rVV10 predicts that TiSnS2Se2 in Cm (-1.6% uniaxial strain along [010]) has an average DOS within approximately ±0.2 eV of the Fermi level of 0.210 states/eV per atom, an E(ε) − E(0) of 1.796 meV atom⁻¹ and a uniaxial stress σ (positive in tension) of -1.560 GPa. WC gives UPt in Cmcm (under biaxial strain of +3.6% in the (001) plane, other dimensions fixed) an average DOS within approximately ±0.2 eV of the Fermi level of 2.357 states/eV per atom, an average v_F of 1.344 10⁵ m/s and a spin polarization around the Fermi energy of 44.91 %. LDA predicts that LuNi4Ga2Al in R-3m has an average DOS within approximately ±0.2 eV of the Fermi level of 0.489 states/eV per atom. TM predicts that CrCo7 in P-6m2 (remark: doubtful) has an average DOS within approximately ±0.2 eV of the Fermi level of 0.840 states/eV per atom, a spin polarization around the Fermi energy of -52.41 % and a highest spin magnetic moment among all atomic sites of 2.045 μB. LDA predicts that VRe in Imma (on the lattice of VCr) has an average DOS within approximately ±0.2 eV of the Fermi level of 0.499 states/eV per atom and an average v_F of 6.798 10⁵ m/s. r2SCAN gives USiS in P4/nmm (under biaxial strain of +2.4% in the (001) plane, other dimensions fixed) an average DOS within approximately ±0.2 eV of the Fermi level of 0.979 states/eV per atom, a spin polarization around the Fermi energy of 83.90 % and a highest spin magnetic moment among all atomic sites of 2.274 μB. PBEsol predicts that Pd (palladium) has an average DOS within approximately ±0.2 eV of the Fermi level of 2.199 states/eV per atom, an average v_F of 3.002 10⁵ m/s, a modulus of rigidity (Hill average) of 54.04 GPa, a modulus of elasticity (Hill average) of 149.1 GPa, an elastic stiffness constant C11 of 247.2 GPa and an elastic stiffness constant C12 of 184.2 GPa. As measured, Pd (Fm-3m) has a shear modulus of 43 GPa (polycrystal), a Young's modulus of 112 GPa (in tension), a C11 of 227 GPa (cubic, single crystal, 298 K, adiabatic) and a C12 of 176 GPa (fcc, 298 K). MS0 predicts that Rb2HgF6 in Fm-3m has an average DOS within approximately ±0.2 eV of the Fermi level of 0.986 states/eV per atom. HSE06 gives Rh3ReAs4 in Pm an average DOS within approximately ±0.2 eV of the Fermi level of 0.391 states/eV per atom. PBEsol predicts that HfNb2P in Cmcm (+3% (001) biaxial strain) has an average DOS within approximately ±0.2 eV of the Fermi level of 0.441 states/eV per atom, an E(ε) − E(0) of 27.30 meV atom⁻¹ and a mean in-plane stress σ_∥ (positive = tensile) of 8.481 GPa. PBEsol gives Zr4Cd in C2/m an average DOS within approximately ±0.2 eV of the Fermi level of 1.064 states/eV per atom. LDA predicts that SeTe in C2/m has an average DOS within approximately ±0.2 eV of the Fermi level of 0.335 states/eV per atom.